## Pb4Pd (Ccce)
PET-OMAD-S (machine-learned potential) results
volume: 27.1 Å³ per atom

## ordered ZnTe0.25Se0.25S0.5 (Cm), SL with (m, n) = (1, 1)
r2SCAN meta-GGA results
volume: 22.5 Å³ per atom